Simulation summary

compound & space group & case & method & remark & result \\
\hline
hexagonal Ge & P63/mmc, #194 & substitutional O on the Ge site at the I3 (T2) (0001) stacking fault, in the q = 0 charge state & r2SCAN (VASP) & - & Bader charge of O at the site nearest the fault plane -1.2 e; minimum O–Ge separation for the site nearest the fault plane 1.857 Å; off-site shift Δr(O) at the site closest to the fault 0.95 Å; Q_Bader(O), far from the fault -1.2 e; shortest O–Ge bond length far from the fault 1.858 Å; off-center displacement of O far from the fault 0.92 Å \\
triclinic Ge4Se3S & P-1, #2 & Te_S center, ordered alloy, at the chemical-potential limit that minimizes the defect formation energy, μ_Te = -0.13 eV and μ_S = -0.6 eV referenced to the elements & r2SCAN+rVV10 with HSE06 band edges & not checked against measurements & defect formation energy ΔHD,q (q = 0, EF = EV) 0.19 eV; E_form (EF at midgap) 0.19 eV \\
cuprite (Cu2O) & - & Pb_Cu center & DFT-r2SCAN & the spin is unsure; this charge state isn't settled & μ_Pb in the PAW sphere at defect charge state q = 0 0.13 Bohr magnetons \\
Hf0.5Zr0.5O2:(Sc,H) in the polar Pca2₁ phase, 6.25% cation-site Sc and 3.12% anion-site H & - & cell relaxed to zero stress, single Hf15Zr15Sc2O62H2 SQS, all units switched together through Pbcm, oxygen penetrating the cation planes & r2SCAN+rVV10 & not checked against measurements & switching barrier Eb 140.6 meV per formula unit; energy of the switched state relative to the initial state, with the dopant sites unchanged 1.5 meV per formula unit; spontaneous polarisation along c, taken as half the switched charge 66.1 μC/cm² \\
Cl occupying the oxygen site in underdense a-InGaZnO4 (ρ = 5.24 g cm⁻³) & - & Fermi level at Ec, μ referenced to ½E[Cl2] and ½E[O2] & DFT-HSE06 & a learned potential made the glass; not checked against measurements & std. dev. of formation energy over sites, q = +1 0.26 eV \\
O vacancy with added 2 F near the interface of SiO2 on Si0.75Ge0.25(001) strained to Si & - & 5.6 Å from interface 1 on the amorphous SiO2 side & HISS & one site in one model; shallow levels aren't counted; its depth differs with its charge & defect charge q stable over the whole Si0.75Ge0.25 bandgap 0.00 e \\
amorphous In-Ga-O with In:Ga = 1:5 & - & H atom (nearest O at 0.982 and 2.42 Å; its O has Ga at 1.92 Å (which has 3 O), In at 2.13 Å (6 O)) at an O vacancy with one H 3.1 Å away (charge 0; as a hydroxyl; the missing O was bonded to 1 In and 2 Ga; the metals nearest to the vacant site are Ga at 1.5 Å, Ga at 1.5 Å, Ga at 3.0 Å, In at 3.0 Å and In at 3.4 Å) & DFT-r2SCAN & a learned potential made the glass; this form is never the stable one in HSE06 & local s spin magnetization inside the PAW sphere -0.005 electrons \\
CaF2 & Fm-3m & In on Ca's site next to a vacancy of Ca, in the lowest form on its migration path & DFT-r2SCAN & not checked against measurements & relaxation volume ΔV_rel of the -1 charge state, Fermi energy at the valence band edge 4.9 Å^3; relaxation volume for q = -1, EF at the CBM -5.8 Å^3 \\
Si0.5Ge0.5(100) with Si–OH and Ge–H on each dimer, the two orientations alternating along the row & - & recoil ejection of Si(OH) from the surface, whole Si(OH) group kicked along the outward surface normal, 3 Si–Ge bonds to the surface, group's Si atom 2.10 Å below the topmost atom, 1.22 nm² cell, 0 K & r2SCAN molecular dynamics & not checked against measurements; a weaker kick sends it skimming sideways, and might free it in the end; the threshold for a recoil of one of its atoms alone could be quite different & threshold recoil energy Eth 7.34 eV; ratio of the recoil energy threshold to the removal energy with atoms held fixed 1.29 \\
O vacancy with added NH near the interface of amorphous SiO2 on single-layer MoS2 & - & 1.8 Å from interface 1 on the amorphous SiO2 side & HISS & one site in one model; includes a wider rearrangement of the stack; not checked against measurements & binding energy (positive if bound) relative to a free NH radical (Fermi level at the VBM of monolayer MoS2) 6.13 eV \\
amorphous Ga-Zn-O with Ga:Zn = 2:1 & - & Ga atom (with a share of the trapped electrons; neighbours O at 1.85 and 1.95 Å; nearest metal Zn at 2.43 Å; 3.57 Å from the defect) at interstitial H (charge -1; as a hydroxyl; nearest metals Ga at 2.4 Å, Zn at 2.4 Å, Zn at 2.5 Å, Ga at 3.0 Å and Ga at 3.4 Å) & LAK on r2SCAN geometries & such values missed their lab check; a learned potential made the glass; metals trap two of the electrons; includes a lasting rearrangement of the glass & ⁷¹Ga quadrupole coupling constant (C_Q) 46.5 MHz; quadrupolar asymmetry 0.85 \\
a single Re adatom on bare GaN(10-10) & - & - & DFT-PBEsol & the same calculation in r2SCAN+rVV10 missed its lab check on barriers; the adatom is metastable, as it's lower once it enters or rearranges the surface; assumes that the spin changes freely along the path & ΔE_hop, easy direction 1.214 eV; second-lowest directional hopping barrier for surface diffusion 2.780 eV \\
bare Cu(111) & - & band of the antisymmetric Cu-O stretch of O bonded to three Cu (2 modes per cell) at the reacting site after the step RuO4 → RuO3* + O*, 0.9 nm² cell & rev-vdW-DF2 & the product may have lower forms & average length of the stretching bonds 1.883 Å \\
fluorinated (010)-oriented beta-phase Ga2O3, fluorine areal density 11.6×10¹⁴ cm⁻² & - & ligand transfer F* + CH3COCl → Cl* + CH3COF, which hands Cl to a top Ga atom (originally bonded to 3 F and 2 O), cell area 1.37 nm² & rev-vdW-DF2//r2SCAN+rVV10 & not checked against measurements; the ligand ends on another atom; the surface is metastable, as it has a lower form & energy of the separated products relative to the most strongly bound state found 0.86 eV \\
amorphous SiO2 (OH/Si = 1/6, modeled as Si36O75H6) & - & reaction Si-O + HBr → Si-Br + H-O of one molecule with one Si-O bond, representative scissile bond of 1.59 Å, attacked Si center 4-fold coordinated by O, departing O 2-fold by Si with a bond angle of 172° & r2SCAN+rVV10 & the glass is a bond-switching model; the attacked bond doesn't fully break & ΔZPE of reaction (vs. free molecule + bare glass) 0.15 eV \\
second transition state in the aqueous oxidation of the Si-Si bond of SiH2-Si on an edge of a ten-atom cage cut from silicon and capped with H, as on a (100) face (a cluster model of silicon) by H2O2 with NH3 & - & 3 further explicit waters, etchant at 1 mol/L, its parts already together, multistep oxidation; at this point: Si-O forms, Si-Si breaks, O-O breaks and H transfer & B3LYP-D4/C-PCM & - & d(Si–Si) for the bond to the leaving group 2.520 Å; imaginary frequency magnitude 505 cm-1 \\
nickel interstitial in amorphous Ga2O3 & - & charge state +2, averaged over cells & DFT-r2SCAN & not checked against measurements; a learned potential made the glass & migration barrier over 10 Å from the lowest-energy site 2.59 eV \\
ZrHfO4 & Pc, #7 & F_O-H_i complex, O site, 1 Hf + 2 Zr neighbours at a mean 2.11 Å, net moment 1 μB at charge -1 and 0 μB at charge -2 & DFT-r2SCAN & one charge is never the lowest (negative U); this method missed its lab check & double acceptor level (2−/1−) above Ev 4.18 eV; double acceptor level (2−/1−) below Ec 0.29 eV \\
CH3N(CH3)CH2CHCH2 adsorbed on Ni/Si-terminated NiSi(010) (axes b < a < c) & - & - & detailed balance with unit sticking on RPBE//rev-vdW-DF2 & the same calculation in rev-vdW-DF2 missed its lab check on binding energies & lg(k_des/s⁻¹) at T = 200 °C 7.8; lg(k_des/s⁻¹) at T = 300 °C 10.0; lg(k_des/s⁻¹) at T = 400 °C 11.5 \\
amorphous In-Zn-O with In:Zn = 5:1 & - & O atom (bonded to 3 In and 1 Zn; 3.35 Å from the defect) at an O vacancy (charge +2; the missing O was bonded to 4 In; nearest metals In at 2.1 Å, In at 2.4 Å, In at 2.6 Å, In at 3.1 Å and In at 3.1 Å) & LAK on r2SCAN geometries & such values missed their lab check; a learned potential made the glass & NQCC C_Q for ¹⁷O -1.62 MHz \\
BN & F-43m & B on N's site, charge -1, spin 1/2, about C3v symmetry, nucleus: B with 3 N at 1.55 Å and 1 B at 1.73 Å, 1.73 Å from the atom with the most spin & r2SCAN on HSE06 geometries & in a test radical the isotropic part was over 25% off the all-electron value & isotropic hyperfine parameter a for ¹¹B 192 MHz; dipolar hyperfine coupling T of ¹¹B (A∥ = a_iso + 2T) 30.4 MHz \\
SiO2(101) surface (α-cristobalite) bearing 4.9 OH/nm² as single silanols & - & reaction O-Cr(acac)2* + H2O → O-Cr(OH)(acac)* + Hacac (co-reactant's ligand exchange; following O-H* + Cr(acac)3 → O-Cr(acac)2* + Hacac; the grafted Cr is bonded to one O and one OH of the surface), surface supercell of 1.63 nm² & rev-vdW-DF2//r2SCAN+rVV10 & not checked against measurements & E_ads before reaction (negative = bound) -0.81 eV; E(separated products) − E(separated reactants) 1.80 eV; E(separated products, best site found) − E(separated reactants) 1.31 eV; energy of reaction from isolated reactants to adsorbed products, before any product desorbs 0.23 eV; product desorption energy 1.57 eV \\
monoclinic HfO2(010) sandwiched between TiN(001) electrodes & - & added O atom (bonded to 5 Ti at 2.09 to 2.22 Å; 2.3 Å into the electrode from the electrode's outer plane) at interstitial O (2.3 Å into the electrode from the electrode's outer plane) in a stack & r2SCAN ΔSCF & atoms' shifts narrowly missed their lab check; one small model of the interface; the stack has a lower, rebuilt form; includes a wider rearrangement of the stack; atoms move off their sites & Fermi-level-referenced O 1s binding energy (calibrated with one measured line) 530.97 eV \\
H_i near the interfaces of the HfO2/SiO2/Si(001) stack & - & 0.5 Å on the a-SiO2 side of interface 4, the lower (001) face of Si, +1 state bonded to 1 O, -1 state bonded to 1 Si & DFT-r2SCAN & one site in one model; shallow levels aren't counted; its depth differs with its charge & equilibrium trap charge state with EF at Ev of Si 1 e; q(EF = EC), Si -1 e \\